First-principles data

With r²SCAN+rVV10, we obtain for bis(ethylcyclopentadienyl)ruthenium adsorbed on a full inhibitor layer of butylsilane (bound by SiH3(nBu) → SiC4H10* + H2; 6.3 per nm²) on clean Ru(0001) (1.57 nm² surface unit cell) (remark: the reference layer relaxed to a lower form) a nearest molecule-to-inhibitor H-H distance of 2.10 Å, a height of the precursor Ru atom above the topmost heavy atom of the undisturbed layer of 3.7 Å and a net QTAIM (Bader) charge of the adsorbed species of 0.01 e. Calculations on tetrakis(dimethylamido)hafnium adsorbed on a full inhibitor layer of benzenethiol (bound by PhSH → C6H5S* + ½ H2; 2.0 per nm²) on clean W(110) (1.48 nm² surface unit cell) with r²SCAN+rVV10 yield a nearest molecule-to-inhibitor H-H distance of 2.17 Å, a height of the precursor Hf atom above the topmost heavy atom of the undisturbed layer of 4.0 Å and a net QTAIM (Bader) charge of the adsorbed species of 0.01 e. Calculations on tetrakis(dimethylamido)hafnium adsorbed on a full inhibitor layer of 3-hexyne (bound by hexyne + H* → C6H11*; 3.1 per nm²) on O-covered TiN(111) (1 ML O in the sites the next N layer would occupy), 1/3 of the O carrying H (1.62 nm² surface unit cell) with r²SCAN+rVV10 yield a nearest molecule-to-inhibitor H-H distance of 2.13 Å, a height of the precursor Hf atom above the topmost heavy atom of the undisturbed layer of 3.1 Å and a net QTAIM (Bader) charge of the adsorbed species of 0.02 e.